Computed values

bare ruthenium(0001), (cyclopentadienyl)tris(dimethylamido)hafnium adsorbed on a full inhibitor layer of butyl(dimethylamino)dimethylsilane (bound by SiMe2(nBu)(NMe2) → SiC8H20N* + ½ H2; 1.9 per nm²), lateral cell area: 1.57 nm² by r2SCAN+rVV10 → shortest C–H distance between the molecule and an inhibitor (C in the molecule, H in the inhibitor) 2.65 angstrom, elevation of the precursor's Hf above the highest non-hydrogen atom of the undisturbed layer 0.9 angstrom, sum of the Bader net atomic charges over the adsorbed molecule 0.00 e
bare copper(111), tricarbonyl(trimethylenemethane)ruthenium adsorbed on a full inhibitor layer of butyltrihydroxysilane (bound by Si(nBu)(OH)3 → SiC4H11O3* + ½ H2; 5.4 per nm²), lateral cell area: 1.48 nm² by r2SCAN+rVV10 (remark: the reference layer relaxed to a lower form) → shortest C–H distance between the molecule and an inhibitor (C in the molecule, H in the inhibitor) 2.66 angstrom, elevation of the precursor's Ru above the highest non-hydrogen atom of the undisturbed layer 2.8 angstrom, sum of the Bader net atomic charges over the adsorbed molecule -0.01 e
clean TiN(100), Co(CO)3(NO) adsorbed on a full inhibitor layer of butanethiol (bound by BuSH → C4H9S* + ½ H2; 5.6 per nm²), lateral cell area: 1.78 nm² by r2SCAN+rVV10 (remark: its electronic state is in doubt; the reference layer relaxed to a lower form) → shortest C–H distance between the molecule and an inhibitor (C in the molecule, H in the inhibitor) 2.74 angstrom, elevation of the precursor's Co above the highest non-hydrogen atom of the undisturbed layer 3.8 angstrom, sum of the Bader net atomic charges over the adsorbed molecule -0.01 e
(0001)-oriented wurtzite ZnO with a hydroxyl-terminated surface carrying 5.6 bridged OH groups/nm², bis(ethylcyclopentadienyl)ruthenium adsorbed on a full inhibitor layer of (dimethylamino)trimethylsilane (bound by SiMe3(NMe2) + H* → SiC3H9* + C2H7N; 2.8 per nm²), lateral cell area: 1.44 nm² by r2SCAN+rVV10 (remark: the polar slab has an unscreened field) → shortest C–H distance between the molecule and an inhibitor (C in the molecule, H in the inhibitor) 2.73 angstrom, elevation of the precursor's Ru above the highest non-hydrogen atom of the undisturbed layer 4.5 angstrom, sum of the Bader net atomic charges over the adsorbed molecule 0.00 e
OH-terminated α-cristobalite SiO₂(101) (single silanols, 4.9 OH/nm²), tricarbonyl(trimethylenemethane)ruthenium adsorbed on a full inhibitor layer of (dimethylamino)trimethylsilane (bound by SiMe3(NMe2) + H* → SiC3H9* + C2H7N; 2.5 per nm²), lateral cell area: 1.63 nm² by r2SCAN+rVV10 → shortest C–H distance between the molecule and an inhibitor (C in the molecule, H in the inhibitor) 2.73 angstrom, elevation of the precursor's Ru above the highest non-hydrogen atom of the undisturbed layer 2.4 angstrom, sum of the Bader net atomic charges over the adsorbed molecule -0.01 e
bare W(110), bis(tert-butylimido)bis(dimethylamido)molybdenum adsorbed on a full inhibitor layer of butanethiol (bound by BuSH → C4H9S* + ½ H2; 6.1 per nm²), less one molecule per cell,, 1.48 nm² cell by r2SCAN+rVV10 (remark: the reference layer relaxed to a lower form) → shortest C–H distance between the molecule and an inhibitor (C in the molecule, H in the inhibitor) 2.71 angstrom, elevation of the precursor's Mo above the highest non-hydrogen atom of the undisturbed layer 3.7 angstrom, sum of the Bader net atomic charges over the adsorbed molecule 0.01 e
Mo(110)-(2×1)-O (0.5 ML, threefold hollow sites), tricarbonyl(trimethylenemethane)ruthenium adsorbed on a full inhibitor layer of butanethiol (bound by BuSH → C4H9S* + ½ H2; 5.0 per nm²), lateral cell area: 1.82 nm² by r2SCAN+rVV10 → shortest C–H distance between the molecule and an inhibitor (C in the molecule, H in the inhibitor) 2.54 angstrom, elevation of the precursor's Ru above the highest non-hydrogen atom of the undisturbed layer 1.9 angstrom, sum of the Bader net atomic charges over the adsorbed molecule 0.00 e